Simulation summary

We ran r2SCAN-D4//ωB97X-D3(BJ) on the gas-phase ion-pair formation e⁻ + CoCp(OH2) → Co(OH2)⁺ + Cp⁻ + e⁻ (remark: not checked against measurements) and found that its thermochemical threshold energy at 0 K is 8.19 eV.
We ran ωB97X-D3(BJ) on the silylation channel of the gas-phase CrO2Cl2 + Si2H6 reaction leading to CrO2(SiH3)Cl + SiH3Cl and found that its activation entropy at 298 K and 1 bar (from separated reactants, singlet path) is -170.7 J/(mol K) and its zero-point contribution to the activation enthalpy (from separated reactants, singlet path) is 7.6 kJ/mol.
When AlN in the flat-layer P6_3/mmc-type hexagonal structure (planarity imposed), with Mg on 25% and Zr on 25% of cation sites (zero pressure, one Al24Mg12Zr12N48 SQS) is calculated with r2SCAN+rVV10, the effective coordination number of Al is 4.3, the mean bond length of Al is 1.971 Å, the effective coordination number of Mg is 4.7, the mean bond length of Mg is 2.126 Å, the effective coordination number of Zr is 4.7 and the mean bond length of Zr is 2.108 Å.
When interstitial F in Al3Ti in I4/mmm (D022 structure) is calculated with r²SCAN, the relaxation volume (256-site supercell) is 14.0 Å³ and the distance from the defect atom to the nearest Al atom is 1.82 Å.
When electron attachment to an isolated Si(SH)4 molecule with dissociation into neutral Si(SH)3 and the SH⁻ anion is calculated with B2GP-PLYP-D3(BJ)//ωB97X-D3(BJ) (remark: not checked against measurements), the thermochemical threshold energy at 0 K is 1.45 eV.
We ran HSE on the B_Si-Vac_N associate in beta-Si3N4 (most stable geometry for each charge state) (remark: not checked against measurements) and found that its lowest principal value of the elastic dipole (positive if it expands the crystal) (charge +2, Fermi level at the valence band top) is -15.1 eV, its middle principal value of the elastic dipole (positive if it expands the crystal) (charge +2, Fermi level at the valence band top) is 3.0 eV and its highest principal value of the elastic dipole (positive if it expands the crystal) (charge +2, Fermi level at the valence band top) is 10.2 eV.
When gaseous InCl2(NEt2) (name: dichloro(diethylamido)indium) is calculated with PBE0-D3(BJ)//ωB97X-D3(BJ) (remark: not checked against measurements), the vertical ionization energy is 8.22 eV, the vertical electron affinity is 0.40 eV, the adiabatic electron affinity is 1.79 eV and the anion vertical detachment energy is 2.59 eV.
When a Ga atom (bonded to 4 O; 3.41 Å from the defect) at interstitial H (charge -1; as a hydroxyl; nearest metals Zn at 2.5 Å, Ga at 2.8 Å, In at 2.9 Å, Zn at 3.0 Å and Ga at 3.1 Å) in amorphous InGaZnO4 cooled from the melt at 270 K/ps is calculated with r²SCAN (remark: not checked against measurements; a learned potential made the glass; metals trap two of the electrons, and in HSE06 such forms are almost never as stable as charge +1; includes a lasting rearrangement of the glass; without the cell's charged background, about 0.2 eV higher per unit of positive charge; with the core hole its sign may differ), the initial-state Ga 1s binding-energy shift (relative to its element's mean in the defect-free film) is 0.15 eV and the initial-state Ga 1s binding-energy shift (relative to the same atom without the defect) is 0.06 eV.
We ran r2SCAN on r2SCAN+rVV10 geometries on an N atom (in C2H6N; bonded to 2 C, and to 2 Hf of the surface) of the adsorbed product of the step SiMe3(NMe2) → SiMe3* + NMe2* on clean monoclinic HfO2(-111) surface (surface coverage 0.76 nm⁻²) (remark: the product may have lower forms) and found that its Bader charge of N (ground state) is -1.26 e, its Bader charge of N (with the core hole, counting its charge) is -1.19 e and its adsorbate's gain of Bader electrons with the core hole (which overstates the charge transfer) is 0.30.
When H_i in a-In-Ga-O (In:Ga = 2:1) (180-atom supercell, sample 4, EF at the CBM, referenced to ½H2) is calculated with HSE (remark: a learned potential made the glass; the activation energy is too high, to judge by measurements), the lowest formation energy plus long-range migration barrier (charge +1) is 0.11 eV.
When the gas-phase reaction Zr(MeCp)2Me(OMe) + H2O → Zr(MeCp)Me(OH)(OMe) + MeCpH is calculated with ωB97M-V//PBE0-D3(BJ) (remark: not checked against measurements), the reaction enthalpy at 298 K is 26.0 kJ/mol, the Gibbs energy of reaction at 298 K and 1 bar is 7 kJ/mol, the Gibbs energy of reaction at 500 K and 1 bar is -6 kJ/mol and the Gibbs energy of reaction at 700 K and 1 bar is -19 kJ/mol.
We ran B3LYP-D4/C-PCM with no outer waters on [TeCl(OH)3(H2O)2] in aqueous solution (S = 0 state in a distorted octahedral environment) and found that its bond length from Te to Cl is 2.743 Å, its shortest bond length from Te to hydroxide is 1.974 Å, its longest bond length from Te to hydroxide is 1.999 Å, its shortest bond length from Te to water is 2.732 Å and its longest bond length from Te to water is 2.742 Å.
When monoclinic P21/c Hf0.5Zr0.5O2 with 12.5% cation-site Sc doping and 3.12% of O sites vacant for charge compensation (film constrained in plane to the (001) net of the polar phase, biaxially strained by 0%, own lowest-energy orientation, alloy modeled by one Hf14Zr14Sc4O62 SQS) is calculated with r²SCAN (remark: not checked against measurements), the shortest edge of the pseudocubic cell is 5.054 Å, the middle edge of the pseudocubic cell is 5.235 Å and the longest edge of the pseudocubic cell is 5.303 Å.
When orthorhombic FeAl6 intermetallic in Cmcm (structure optimized with r2SCAN, axes chosen so that c > a > b) is calculated with HSE, the ballistic conductance per area (across the (001) plane) is 0.379 ×10¹⁵ S/m², the ballistic conductance per area (across the (100) plane) is 0.171 ×10¹⁵ S/m², the ballistic conductance per area (across the (010) plane) is 0.425 ×10¹⁵ S/m², the ballistic conductance per area (across the (110) plane) is 0.344 ×10¹⁵ S/m², the ballistic conductance per area (across the (101) plane) is 0.292 ×10¹⁵ S/m² and the ballistic conductance per area (across the (011) plane) is 0.417 ×10¹⁵ S/m².
When an O atom (bonded to 3 In and 1 Zn; 2.65 Å from the defect) at interstitial H (charge +1; as a hydroxyl; nearest metals Zn at 2.4 Å, Zn at 2.4 Å, Zn at 2.4 Å, In at 2.5 Å and In at 2.7 Å) in amorphous indium-zinc oxide (1:3 In:Zn) is calculated with HSE06 on r2SCAN geometries (remark: such values missed their lab check; a learned potential made the glass; the sign means little, as η is near 1), the quadrupole coupling C_Q of ¹⁷O is 3.59 MHz.
We ran r2SCAN+rVV10 on a 4-atom Cu cluster on Co(0001) (unreacted with the surface) (remark: this method missed its lab check) and found that its energy of the heaped or upright form less the flat-lying form is 0.80 eV.
We ran LDA on r2SCAN geometries on the intrinsic stacking fault (ISF) on (111) in cubic C in Fd-3m (normal strain of +3% across the plane (positive = tensile), σ⊥ held at the resulting value and its work included) (remark: not checked against measurements) and found that its fault energy is 91.0 mJ/m².
We ran transition-state theory on ωB97M-V//r2SCAN+rVV10 on H2 adsorbed on a full inhibitor layer of (dimethylamino)trimethylsilane (bound by SiMe3(NMe2) + H* → SiC3H9* + C2H7N; 2.7 per nm²) on amorphous WO3 with 4.1 × 10¹⁴ OH/cm² (model of W native oxide) (A = 1.46 nm² per cell) (remark: r2SCAN+rVV10 missed its lab check on layers' densities and losses; one patch of a glass that a learned potential made) and found that its log10 of the rate constant of molecular desorption in s⁻¹ (150 °C) is 12.8, its log10 of the rate constant of molecular desorption in s⁻¹ (250 °C) is 12.8, its log10 of the rate constant of molecular desorption in s⁻¹ (350 °C) is 12.8 and its log10 of the rate constant of molecular desorption in s⁻¹ (450 °C) is 12.8.
When O vacancy near the amorphous HfO2/amorphous InGaZn4O7 interface (interface 1, depth 0.6 Å into a-InGaZn4O7, CN(Ga) = 1, CN(Hf) = 1, CN(Zn) = 1) is calculated with r²SCAN (remark: one site in one model; one charge is only metastable; the glass itself may hold the carrier; not converged with the cell's size; the same calculation in HSE06 missed its lab check), the transition level above valence band of amorphous InGaZn4O7 (+1/0) is 1.64 eV.
When a surface Al atom (bonded to 6 Ru and 4 Al, and to Zr of the adsorbate; level with the adsorbate-free surface's top heavy atom) beside intact adsorbed Zr(NMe2)4 on clean (110) surface of RuAl (surface coverage 1.00 nm⁻²) is calculated with r2SCAN+rVV10, the shortest bond length Al-Ru is 2.54 Å, the longest bond length Al-Ru is 2.64 Å, the shortest bond length Al-Al is 2.85 Å, the longest bond length Al-Al is 3.00 Å and the bond length Al-Zr (to the adsorbate) is 3.12 Å.
When H_i in monoclinic Ga2O3 (defect charge of +1) is calculated with r²SCAN, the Bader charge of Ga (one atom 2.6 Å from the defect's centre) is 1.99 e, the Bader charge of O (mean over 2 atoms 3.3 Å from the defect's centre) is -1.29 e and the Bader charge of O (one atom 3.4 Å from the defect's centre) is -1.29 e.
We ran r2SCAN+rVV10 on rescaled rev-vdW-DF2 geometries on Cl-doped stepped Mo(321) (one dopant atom on the Mo site 4.0 Å below the surface) (remark: the same calculation in rev-vdW-DF2 missed its lab check on pure metals) and found that its substitution energy (Cl taken from gaseous HCl minus ½ H2, Mo returned to solid Mo) is 4.09 eV.
We ran GGA-PBEsol on Mn at the fcc Cu Σ13(320)[001] STGB (1.45 solute atoms/nm²) (remark: the same calculation in r2SCAN missed its lab check) and found that its segregation energy from its most stable site in bulk Cu (negative if bound) (most stable site) is -0.28 eV.
We ran r2SCAN ΔSCF on r2SCAN+rVV10 geometries on an In atom (in C2H6In; bonded to 2 C, and to 3 Rh of the surface) of the adsorbed product of the step InMe3 → InMe2* + Me* on bare Rh(111) (coverage 1.01 per nm²) (remark: not checked against measurements; the product may have lower forms) and found that its core-level In 3d5/2 binding-energy shift (relative to In bonded to 3 C in gaseous InMe3, after adding the adsorbate-free surface's work function) is -2.03 eV, its initial-state part of the In 3d5/2 shift (relative to In bonded to 3 C in gaseous InMe3, after adding the adsorbate-free surface's work function) is 0.92 eV and its final-state (screening) part of the In 3d5/2 shift (relative to In bonded to 3 C in gaseous InMe3, after adding the adsorbate-free surface's work function) is -2.95 eV.